First-principles data

CaLa2Co2 (Cmmm) by r2SCAN meta-GGA -> net magnetic moment 0.0 μB per atom